DFT results

cubic Y2O3 in Ia-3, interstitial Mo / r²SCAN with HSE06 band edges (remark: a lower state may be missing; an unsure finite-size correction; a charge may not be stable; such peaks were too low in GaN) / luminescence band maximum for radiative capture of a hole by the defect with charge +2: 2.04 eV
boron nitride in F4̄3m, V_N-V_B associate, energetically preferred configuration in each charge state / r²SCAN (remark: not checked against measurements) / lowest principal elastic dipole moment at charge 0 (positive sign: defect expands the lattice): -3.0 eV / median of the three elastic dipole tensor eigenvalues for the defect with charge 0 (positive when the crystal tends to expand): 15.0 eV / P1 in the 0 charge state (elastic dipole principal values ordered P1 ≥ P2 ≥ P3, positive for dilatation of the crystal): 15.0 eV
gas-phase reaction Al(CH3CH(CH3)O)(CH3)2 + SiH3NHSiH3 → Al(CH3CH(CH3)O)(N(SiH3)2)(CH3) + CH4, second reactant: a molecular model of an imide bridge; surface modeled: silicon nitride / transition-state theory with Eckart tunneling on r²SCAN-D4//ωB97X-D3(BJ) (remark: not checked against measurements) / log10 rate constant (cm3 molecule-1 s-1, 100 °C, high-P limit): -17.4 / log10 rate constant (cm3 molecule-1 s-1, 200 °C, high-P limit): -17.2 / log10 rate constant (cm3 molecule-1 s-1, 300 °C, high-P limit): -17.1 / log10 rate constant (cm3 molecule-1 s-1, 400 °C, high-P limit): -16.9
polar orthorhombic (Pca21) ZrO2 with Mn on 9.38% of the cation sites and compensating vacancies on 4.69% of the O sites, stress-free, one quasi-random Zr29Mn3O61 cell / LDA (remark: not checked against measurements; a more distorted form of the stress-free polar phase is lower) / computed band gap (counting any defect levels): 0.87 eV
single Ga adatom on freestanding monolayer graphene with a divacancy edged by 4 alternating N and O dopants, at the relaxed adatom position / r²SCAN+rVV10 (remark: this method missed its lab check) / magnitude of z relative to the sheet midplane: 1.40 Å
formation of the WSCl₂⁺/Cl⁻ ion pair in electron collisions with free WSCl₃ molecules / B2GP-PLYP-D3(BJ)//ωB97X-D3(BJ) (remark: not checked against measurements) / thermochemical threshold at 0 K: 8.62 eV
single Mg atom on free-standing ML 1H-MoSe₂ with one empty Se column / rev-vdW-DF2 on r²SCAN+rVV10 geometries (remark: the same calculation in r2SCAN+rVV10 missed its lab check) / binding energy at the most stable site, relative to the free atom (positive = bound): 1.05 eV / transition-state energy relative to the isolated atom, for passage through the sheet: 1.17 eV / energy change from an adatom on the pristine sheet to the most stable site: -0.71 eV / ETS for penetration vs. adatom on the pristine sheet: 1.52 eV
Sn(NMe2)4 adsorbed on bare Pt(111), molecularly adsorbed at 0.94 per nm² / r²SCAN+rVV10 (remark: partly dissociated, with a bond stretched by over 18%) / shortest interfacial Sn-Pt bond, adsorbate Sn to substrate Pt: 2.71 Å / shortest interfacial N-Pt bond, adsorbate N to substrate Pt: 2.08 Å / maximum change in Sn–N bond length upon adsorption: 0.372 Å / maximum change in C–N bond length upon adsorption: 0.013 Å